Simulation summary

At the r2SCAN+U level, Mn2Fe3Sb(PO4)6 (R3) shows a ΔHf of -2.2 eV/atom.
According to r2SCAN+U, Cs2CeCo2O6 (R-3m) has a Cs 5p orbital occupancy per atom of 5.9, a DOS-weighted average of E − E_VBM over occupied Cs 5p states of -6.89 eV, a Ce 5d orbital occupancy per atom of 1.5, a DOS-weighted average of E − E_VBM over occupied Ce 5d states of -2.84 eV, a Ce 4f orbital occupancy per atom of 0.9 and a DOS-weighted average of E − E_VBM over occupied Ce 4f states of -1.39 eV.